| crystal | system | theory | remark | result |
|---|---|---|---|---|
| amorphous mixed oxide of indium, gallium and zinc in the atomic proportions 1:2:1 | O atom (bonded to 1 In and 2 Ga; 1.79 Å from the defect) at interstitial H (charge +1; as a hydroxyl; nearest metals Zn at 2.4 Å, Ga at 2.4 Å, In at 2.6 Å, In at 2.6 Å and In at 2.7 Å) | HSE06 on r2SCAN geometries | such values missed their lab check; a learned potential made the glass | C_Q (e²qQ/h) of ¹⁷O 5.29 MHz |
| amorphous In-Ga-O with In:Ga = 3:1 | O atom (bonded to 3 In and 1 Ga at 1.89 to 2.28 Å), pristine structure from quench run 5 | DFT (r2SCAN) | such values missed their lab check; a learned potential made the glass | C_Q (e²qQ/h) of ¹⁷O 1.68 MHz; EFG asymmetry parameter η 0.61 |
| amorphous mixed oxide of indium, gallium and zinc in the atomic proportions 2:1:3 | O atom (bonded to 1 In, 1 Ga and 2 Zn; 3.19 Å from the defect) at an O vacancy holding one H (charge +1; as H on metal; the missing O was bonded to 2 In, 1 Ga and 1 Zn; nearest metals Ga at 1.7 Å, In at 2.2 Å, In at 2.5 Å, Zn at 2.5 Å and Ga at 3.2 Å) | HSE06 on r2SCAN geometries | such values missed their lab check; a learned potential made the glass | C_Q (e²qQ/h) of ¹⁷O 1.91 MHz |
| amorphous In-Zn-O with In:Zn = 5:1 | O atom (bonded to 4 In; 3.41 Å from the defect) at interstitial H (charge -1; as a hydroxyl; nearest metals In at 2.6 Å, In at 2.8 Å, In at 2.8 Å, In at 2.8 Å and In at 2.8 Å) | LAK on r2SCAN geometries | such values missed their lab check; a learned potential made the glass; it may ionize in a larger cell; metals trap two of the electrons, and in HSE06 such forms are almost never as stable as charge +1; includes a lasting rearrangement of the glass | C_Q (e²qQ/h) of ¹⁷O 1.31 MHz |
| amorphous In-Ga-O with In:Ga = 1:2 | O atom (bonded to 2 In and 1 Ga; 3.69 Å from the defect) at interstitial H (charge +1; as a hydroxyl; nearest metals Ga at 2.6 Å, Ga at 2.6 Å, Ga at 2.7 Å, Ga at 3.1 Å and In at 3.3 Å) | DFT (r2SCAN) | such values missed their lab check; a learned potential made the glass; includes a lasting rearrangement of the glass | C_Q (e²qQ/h) of ¹⁷O 6.29 MHz; EFG asymmetry parameter η 0.24 |
| amorphous Ga-Zn-O with Ga:Zn = 1:2 | O atom (bonded to 1 Ga and 2 Zn; 2.55 Å from the defect) at interstitial H (charge -1; as H on metal; nearest metals Zn at 1.7 Å, Zn at 1.8 Å, Zn at 1.9 Å, Zn at 2.6 Å and Zn at 3.3 Å) | DFT (r2SCAN) | such values missed their lab check; a learned potential made the glass; usually not the lowest form at this charge | C_Q (e²qQ/h) of ¹⁷O 4.65 MHz; EFG asymmetry parameter η 0.33 |
| amorphous In-Ga-Zn oxide (In:Ga:Zn = 3:1:2) | O atom (bonded to 4 In; 3.40 Å from the defect) at an O vacancy with one H 2.3 Å away (charge -1; as H on metal; the missing O was bonded to 3 In and 1 Ga; the metals nearest to the vacant site are Ga at 1.8 Å, In at 2.1 Å, In at 2.3 Å, In at 2.7 Å and Zn at 3.0 Å) | LAK on r2SCAN geometries | such values missed their lab check; a learned potential made the glass; the structure isn't a minimum in HSE06; it may ionize in a larger cell; metals trap two of the electrons, and in HSE06 such forms are almost never as stable as charge +1 | C_Q (e²qQ/h) of ¹⁷O 3.13 MHz |
| amorphous In-Ga-O with In:Ga = 2:1 | O atom (neighbours Ga at 1.91 Å (which has 4 O), In at 2.15 Å (4 O), In at 2.23 Å (6 O), In at 2.30 Å (5 O); 2.61 Å from the defect) at an O vacancy with one H 2.6 Å away (charge -1; as H on metal; the missing O was bonded to 3 In and 1 Ga; the metals nearest to the vacant site are In at 1.7 Å, Ga at 2.2 Å, In at 2.2 Å, Ga at 2.5 Å and Ga at 3.5 Å) | HSE06 on r2SCAN geometries | such values missed their lab check; a learned potential made the glass; metals trap two of the electrons, and in HSE06 such forms are almost never as stable as charge +1; the sign means little, as η is near 1 | C_Q (e²qQ/h) of ¹⁷O 1.82 MHz; EFG asymmetry parameter η 1 |
| amorphous In-Zn-O with In:Zn = 1:2 | O atom (bonded to 1 In and 3 Zn; 2.98 Å from the defect) at an O vacancy holding one H (charge -1; as H on metal; the missing O was bonded to 2 In and 2 Zn; nearest metals In at 1.9 Å, Zn at 2.1 Å, Zn at 2.1 Å, In at 2.2 Å and Zn at 3.5 Å) | HSE06 on r2SCAN geometries | such values missed their lab check; a learned potential made the glass; it may ionize in a larger cell; metals trap two of the electrons, and in HSE06 such forms are almost never as stable as charge +1; the sign means little, as η is near 1 | C_Q (e²qQ/h) of ¹⁷O -1.79 MHz |
| amorphous mixed oxide of indium, gallium and zinc in the atomic proportions 10:1:1 | O atom (bonded to 4 In; 3.92 Å from the defect) at interstitial H (charge -1; as H on metal; nearest metals In at 1.9 Å, In at 2.0 Å, Zn at 2.5 Å, In at 3.0 Å and In at 3.6 Å) | HSE06 on r2SCAN geometries | such values missed their lab check; a learned potential made the glass; usually not the lowest form at this charge | C_Q (e²qQ/h) of ¹⁷O 2.90 MHz |
| amorphous Ga-Zn-O with Ga:Zn = 2:1 | O atom (bonded to 3 Ga and 1 Zn at 1.85 to 2.34 Å), pristine structure from quench run 5 | HSE06 on r2SCAN geometries | such values missed their lab check; a learned potential made the glass | C_Q (e²qQ/h) of ¹⁷O 3.43 MHz |
| amorphous In-Ga oxide (In:Ga = 1:5) | O atom (bonded to 3 Ga at 1.88 to 1.92 Å), defect-free, quenched sample 6 | DFT (r2SCAN) | such values missed their lab check; a learned potential made the glass | C_Q (e²qQ/h) of ¹⁷O 6.51 MHz; EFG asymmetry parameter η 0.24 |
| amorphous In-Zn oxide (In:Zn = 2:1) | O atom (neighbours In at 2.09 Å (which has 5 O), In at 2.15 Å (6 O), In at 2.18 Å (5 O), In at 2.31 Å (6 O); 2.48 Å from the defect) at an O vacancy (charge +2; the missing O was bonded to 4 In; nearest metals In at 2.1 Å, In at 2.3 Å, In at 2.5 Å, In at 2.6 Å and In at 3.3 Å) | DFT (r2SCAN) | such values missed their lab check; a learned potential made the glass | C_Q (e²qQ/h) of ¹⁷O 2.60 MHz; EFG asymmetry parameter η 0.86 |
| amorphous mixed oxide of indium, gallium and zinc in the atomic proportions 1:4:1 | O atom (bonded to 2 Ga and 1 Zn; 2.87 Å from the defect) at an O vacancy (charge 0; the missing O was bonded to 1 Ga and 2 Zn; nearest metals Zn at 1.5 Å, Ga at 1.7 Å, Zn at 1.9 Å, Ga at 3.2 Å and In at 3.6 Å) | HSE06 on r2SCAN geometries | such values missed their lab check; a learned potential made the glass; includes a lasting rearrangement of the glass | C_Q (e²qQ/h) of ¹⁷O 4.75 MHz |
| Ga2O3 in the amorphous state | O atom (neighbours Ga at 1.91 Å (which has 4 O), Ga at 1.93 Å (5 O), Ga at 2.24 Å (5 O), Ga at 2.27 Å (5 O); 1.55 Å from the defect) at an O vacancy (charge +2; the missing O was bonded to 3 Ga; nearest metals Ga at 1.7 Å, Ga at 2.0 Å, Ga at 2.8 Å, Ga at 3.3 Å and Ga at 3.3 Å) | DFT (r2SCAN) | such values missed their lab check; a learned potential made the glass; includes a lasting rearrangement of the glass | C_Q (e²qQ/h) of ¹⁷O 3.68 MHz; EFG asymmetry parameter η 0.50 |
| In2O3 in the amorphous state | O atom (bonded to 4 In; 3.27 Å from the defect) at interstitial H (charge -1; as a hydroxyl; nearest metals In at 2.6 Å, In at 2.7 Å, In at 2.7 Å, In at 2.9 Å and In at 3.5 Å) | DFT (r2SCAN) | such values missed their lab check; a learned potential made the glass; it may ionize in a larger cell; metals trap two of the electrons, and in HSE06 such forms are almost never as stable as charge +1; includes a lasting rearrangement of the glass | C_Q (e²qQ/h) of ¹⁷O -1.71 MHz; EFG asymmetry parameter η 0.25 |
| amorphous In-Zn oxide (In:Zn = 1:1) | O atom (bonded to 2 In and 2 Zn at 1.92 to 2.17 Å), defect-free, quenched sample 6 | HSE06 on r2SCAN geometries | such values missed their lab check; a learned potential made the glass | C_Q (e²qQ/h) of ¹⁷O 2.19 MHz |
| amorphous Ga-Zn oxide (Ga:Zn = 1:1) | O atom (neighbours Ga at 1.91 Å (which has 5 O), Zn at 2.01 Å (5 O), Zn at 2.06 Å (4 O), Zn at 2.07 Å (4 O); 2.72 Å from the defect) at an O vacancy (charge 0; the missing O was bonded to 2 Ga and 1 Zn; nearest metals Ga at 1.5 Å, Ga at 1.6 Å, Zn at 2.3 Å, Zn at 3.3 Å and Ga at 3.6 Å) | HSE06 on r2SCAN geometries | such values missed their lab check; a learned potential made the glass | C_Q (e²qQ/h) of ¹⁷O -2.32 MHz; EFG asymmetry parameter η 0.73 |
| amorphous In-Ga-Zn oxide (In:Ga:Zn = 5:1:6) | O atom (bonded to 1 Ga and 2 Zn; 1.74 Å from the defect) at interstitial H (charge -1; as a hydroxyl; nearest metals Zn at 2.5 Å, Zn at 2.6 Å, Ga at 2.6 Å, Zn at 2.7 Å and Zn at 3.0 Å) | HSE06 on r2SCAN geometries | such values missed their lab check; a learned potential made the glass; it may ionize in a larger cell; metals trap two of the electrons, and in HSE06 such forms are almost never as stable as charge +1; includes a lasting rearrangement of the glass | C_Q (e²qQ/h) of ¹⁷O 4.38 MHz |
| amorphous In-Ga-Zn oxide (In:Ga:Zn = 4:1:1) | O atom (bonded to 2 In and 1 Zn at 1.88 to 2.10 Å), defect-free, quenched sample 5 | HSE06 on r2SCAN geometries | such values missed their lab check; a learned potential made the glass | C_Q (e²qQ/h) of ¹⁷O 6.39 MHz |
| amorphous Ga-Zn-O with Ga:Zn = 1:5 | O atom (bonded to 1 Ga and 2 Zn; 3.93 Å from the defect) at interstitial H (charge +1; as a hydroxyl; nearest metals Zn at 2.4 Å, Zn at 2.5 Å, Zn at 2.6 Å, Zn at 2.6 Å and Ga at 2.8 Å) | LAK on r2SCAN geometries | such values missed their lab check; a learned potential made the glass | C_Q (e²qQ/h) of ¹⁷O -3.72 MHz |
| amorphous mixed oxide of indium, gallium and zinc in the atomic proportions 1:3:6 | O atom (bonded to 1 In, 1 Ga and 1 Zn at 1.83 to 2.06 Å), pristine structure from quench run 5 | DFT (r2SCAN) | such values missed their lab check; a learned potential made the glass | C_Q (e²qQ/h) of ¹⁷O 3.38 MHz; EFG asymmetry parameter η 0.02 |
| amorphous mixed oxide of indium, gallium and zinc in the atomic proportions 3:2:1 | O atom (neighbours Ga at 1.85 Å (which has 5 O), In at 2.09 Å (5 O), In at 2.12 Å (4 O); 2.53 Å from the defect) at an O vacancy holding one H (charge +1; as H on metal; the missing O was bonded to 2 In, 1 Ga and 1 Zn; nearest metals In at 2.0 Å, In at 2.1 Å, Ga at 2.7 Å, Zn at 2.9 Å and Zn at 3.0 Å) | DFT (r2SCAN) | such values missed their lab check; a learned potential made the glass | C_Q (e²qQ/h) of ¹⁷O 5.07 MHz; EFG asymmetry parameter η 0.04 |
| amorphous In-Zn-O with In:Zn = 1:3 | O atom (bonded to 4 Zn; 2.95 Å from the defect) at interstitial H (charge +1; as a hydroxyl; nearest metals Zn at 2.4 Å, Zn at 2.5 Å, Zn at 2.7 Å, In at 2.8 Å and Zn at 3.0 Å) | LAK on r2SCAN geometries | such values missed their lab check; a learned potential made the glass | C_Q (e²qQ/h) of ¹⁷O -2.13 MHz |
| amorphous mixed oxide of indium, gallium and zinc in the atomic proportions 1:1:2 | O atom (bonded to 3 In; 3.12 Å from the defect) at an O vacancy (charge 0; the missing O was bonded to 2 In and 1 Ga; nearest metals Ga at 1.5 Å, In at 1.7 Å, In at 2.2 Å, Ga at 3.3 Å and Ga at 3.5 Å) | DFT (r2SCAN) | such values missed their lab check; a learned potential made the glass | C_Q (e²qQ/h) of ¹⁷O 4.76 MHz; EFG asymmetry parameter η 0.40 |
| amorphous InGaZnO4 (cooled at 270 K/ps) | O atom (bonded to 2 Ga and 2 Zn; 3.17 Å from the defect) at an O vacancy with one H 2.1 Å away (charge -1; as H on metal; the missing O was bonded to 1 Ga and 3 Zn; the metals nearest to the vacant site are Ga at 1.7 Å, Zn at 1.8 Å, Zn at 2.0 Å, Zn at 2.6 Å and Zn at 2.7 Å) | DFT (r2SCAN) | such values missed their lab check; a learned potential made the glass; it may ionize in a larger cell; metals trap two of the electrons, and in HSE06 such forms are almost never as stable as charge +1; includes a lasting rearrangement of the glass | C_Q (e²qQ/h) of ¹⁷O 3.21 MHz; EFG asymmetry parameter η 0.51 |
| amorphous mixed oxide of indium, gallium and zinc in the atomic proportions 2:3:1 | O atom (bonded to 2 In and 1 Zn at 1.95 to 2.08 Å), pristine structure from quench run 7 | HSE06 on r2SCAN geometries | such values missed their lab check; a learned potential made the glass | C_Q (e²qQ/h) of ¹⁷O 5.64 MHz |
| amorphous Ga-Zn-O with Ga:Zn = 5:1 | O atom (bonded to 3 Ga; 2.59 Å from the defect) at interstitial H (charge -1; as H on metal; nearest metals Ga at 1.6 Å, Ga at 2.6 Å, Ga at 2.7 Å, Ga at 2.8 Å and Zn at 2.9 Å) | DFT (r2SCAN) | such values missed their lab check; a learned potential made the glass; usually not the lowest form at this charge | C_Q (e²qQ/h) of ¹⁷O 4.08 MHz; EFG asymmetry parameter η 0.46 |